Simulation summary

Al2AsSb (P-4m2, tetragonal)
functional: PBE
remark: without LO-TO splitting
top zone-centre optical mode: 240 cm^-1